Calculated properties

According to r2SCAN+rVV10, Cu2SnTe3 [Imm2] has an elongation ratio of the Wulff shape of 1.02, a degree of flatness of the equilibrium particle shape of 1.01, a percentage area of the main crystallographic form in the equilibrium habit of 33 %, a Wulff-shape surface energy Σγ_hkl A_hkl/ΣA_hkl of 0.45 J/m2, a formation energy at a particle size of 5 nm of -0.049 eV per atom and a Wulff crystal sphericity of 0.94.
At the r2SCAN+U+rVV10 level, MnSn2I6 [P-31m] shows a volume per atom of 38.8 A^3/atom.
According to r2SCAN, Mn2ZnN [P21/m] has an energy cost of the most favourable interchange of two atoms of different species of 1.63 eV.
At the HSE06 level, AgZn2AlTe4 [I-42m] shows a calculated band gap of 2.08 eV.
According to r2SCAN+rVV10, against HSE06's band edges, a Zn interstitial defect (Zn_i) in Cu2InGaTe2Se2 [C2] has an EC − ED of 0.40 eV and a trap depth of the deepest defect level, relative to the nearest band edge of 0.40 eV.
At the rev-vdW-DF2 level, PtGa8Ge3Br32 [C2/m] shows a calculated density of 4.17 g/cm3.
At the BEEF-vdW level, TaW7 [Im-3m] shows a volume per atom of 16.4 A^3/atom.
At the HSE06+D3 level, aluminum arsenite [Pnma] shows a calculated band gap of 4.89 eV.
According to DD-RSH-CAM with spin-orbit coupling, AgAsS [Pnma] has a calculated band gap of 0.71 eV.
According to r2SCAN, Ir3Ge [I4/mcm] has a formation enthalpy of -0.10 eV per atom.
At the r2SCAN+rVV10 level, Ca2AgInTe4 [I-42m] shows a volume per atom of 38.5 A^3/atom.
At the r2SCAN level, ErPdSi [Pmmn] shows a B0 of 125 GPa.